Simulation summary

Q: What does DFT-HSE06 give for Cs3TaO4 (Imm2)?
A: The theoretical minimum vertical band gap is 4.688 eV.

Task: estimate the TASK result for CH4N2Se (Pmc2_1) (P = 2 GPa).
Answer: theoretical minimum vertical band gap 3.765 eV

Task: estimate the DFT-HSE06 result for magnesium hexaboride (Pm-3m).
Answer: theoretical minimum vertical band gap 1.310 eV

Task: estimate the GW (G0W0@PBEsol) result for AuCl3 (P21/c) (at 2 GPa).
Answer: theoretical minimum vertical band gap 2.698 eV

Q: What does PBEsol+D3(BJ) give for BiLaKCsS4 (P2/m)?
A: The theoretical minimum vertical band gap is 2.130 eV.

Q: What does GLLB-SC give for Al5InAs3P3 (P3m1)?
A: The theoretical minimum vertical band gap is 2.154 eV.

Q: What does DFT (LDA) give for SrPtF6 (Fm-3m)?
A: The theoretical minimum vertical band gap is 2.530 eV.

Q: What does HSE12s give for Ag2HgSiSe3Te (Cm) (+1.5% biaxial strain in the (010) plane)?
A: The theoretical minimum vertical band gap is 0.879 eV.

Q: What does B3PW91 give for BiAs7S12 (Pm) (under biaxial strain of +0.8% in the (010) plane)?
A: The theoretical minimum vertical band gap is 2.127 eV.

Q: What does evGW0@r2SCAN give for wolframite-type scandium orthotantalate (P2/c) (uniaxial strain ∥ [010]: -2.4%)?
A: The theoretical minimum vertical band gap is 6.396 eV.

Q: What does GW (G0W0@r2SCAN) give for CuSr2O2I (R-3m) (under biaxial strain of -0.8% in the (0001) plane)?
A: The theoretical minimum vertical band gap is 3.779 eV.

Task: estimate the DFT-HSE06 result for carbon diselenide (Cmce) (P = 3 GPa).
Answer: theoretical minimum vertical band gap 2.103 eV